DFT results

With r²SCAN, we obtain for Si39BC39As (space group P1) a bulk modulus of 224 GPa.
Calculations on Li3TaO4 (space group P2/c) with r²SCAN yield a bulk modulus of 101 GPa.
With r²SCAN, we obtain for Sr6Mg19Al4 (space group F-43m) a bulk modulus of 34 GPa.
Calculations on Sc2VO4(PO4) (space group I-4m2) with r²SCAN yield a bulk modulus of 165 GPa.
With r²SCAN, we obtain for Zr19Te20 (space group Pm) a bulk modulus of 91 GPa.
Calculations on Li2PtGa (space group P63/mmc) with r²SCAN yield a bulk modulus of 68 GPa.
Calculations on ScNi4Sn (space group F-43m) with r²SCAN yield a bulk modulus of 167 GPa.
Calculations on KCu3S2 (space group P-3m1) with r²SCAN yield a bulk modulus of 20 GPa.